{"formula": "ordered Ga₀.₂Al₀.₈N", "sg": "Immm", "case": "-1.5% axial strain in the [010] direction", "xc": "DFT (PBEsol)", "remark": "without LO-TO splitting", "highest-frequency Γ mode without LO–TO splitting [1/cm]": 764}
{"formula": "tantalum niobium carbide TaNb₂C₂", "sg": "Immm", "case": "lattice fixed to that of ZrNb₂C₂", "xc": "r2SCAN meta-GGA", "intrinsic resistivity at 300 K [micro-ohm cm]": 39.6}
{"formula": "potassium silver iridium chloride K₂AgIrCl₆", "sg": "P3̄m1", "xc": "SCAN", "remark": "doubtful: it includes the strain energy of another functional's geometry", "formation energy per atom [eV/atom]": -1.28}
{"formula": "dicopper selenide", "sg": "P4₃2₁2", "xc": "DFT (PBEsol)", "crystallographic density D_x [g/cm³]": 7.233, "mean nearest-neighbour (NN) spacing [Å]": 2.369, "a [Å]": 4.259, "unit-cell parameter c [Å]": 10.43, "average Se-site bond length (6 nearest neighbors) [Å]": 2.413, "measured": "Cu2Se (phase not stated): density = 6.7 g/cm³"}